r-boron nitride, at a pressure of 4.5 GPa by r2SCAN+rVV10 => lowest zone-centre optic mode frequency (negative when imaginary) 740.9 1/cm, κ_L (⊥ c, 300 K) 548.9 W/m-K, κ_l,avg (300 K, no isotope scattering) 442.4 W/m-K [experiment: BN (phase not stated) at ambient pressure: thermal conductivity 390 W/(m K) (in the basal plane, 300 K, pyrolytic, parallel to layers, 95.6% dense)]
TaWNi (Ima2) by DFT-HSE06 => volume 14.6 Å³/atom